First-principles data

crystal & space group & case & theory & remark & magnetic moment [μB per atom] \\
\hline
AlNi$_{5}$ & - & (010) film, ≈11-Å-thick layer, film plane {110} in the underlying cubic frame, outermost Ni exchanged for Co & PBEsol & - & 0.55 \\
Mn2GeBr6 & C2/m & sheet, 1 layer & r2SCAN+rVV10 & - & 1.11 \\
Mn2CoZn & F-43m & (110) surface, 4.0 Å film & PBEsol+SOC & - & 2.17 \\
hexagonal NiCoRu$_{2}$ & P-6m2 & - & LDA & - & 0.17 \\
tetragonal PtCoFe$_{2}$ (100) surface & I-4m2 & 3.6 Å thick film & HISS & doubtful: the cells may be in different spin or electronic states, so their differences needn't come from the stated change & 2.37 \\
trigonal InCr$_{2}$Cl$_{6}$ (10-11) surface & P-31m & 12.7 Å thick film & r2SCAN+rVV10 & - & 0.78 \\
cubic praseodymium aluminate & Pm-3m & - & HSE06 & - & 0.40 \\
face-centered cubic thulium (001) surface & - & 7.5 Å thick film & r2SCAN & - & 1.54 \\
Y2V2O7 & C2/m & (110) surface, 16.0 Å film & PBEsol & - & 0.18 \\
trigonal MnLiKCl$_{6}$ (11-20) surface & P312 & 9.3 Å thick film & r2SCAN & - & 0.33 \\
tetragonal AuNiPt$_{4}$ (101) surface & P4/mmm & 10.7 Å thick film & WC & - & 0.29 \\
hexagonal Ga$_{3}$Pd$_{2}$Gd & P6/mmm & - & r2SCAN & - & 1.20 \\